DFT-r2SCAN gives wurtzite-derived BeSiN2 a thermal pressure slope ∂Pth/∂T along a at 300 K of 2.4 MPa/K, a thermal pressure coefficient along the b axis at 300 K of 2.6 MPa/K and a c-axis thermal pressure coefficient at 300 K of 2.2 MPa/K. r2SCAN+rVV10 predicts that CdI2-type HfSe2 has a thermal pressure slope ∂Pth/∂T along a at 300 K of 1.6 MPa/K, a thermal pressure coefficient along the b axis at 300 K of 1.6 MPa/K and a c-axis thermal pressure coefficient at 300 K of 0.84 MPa/K.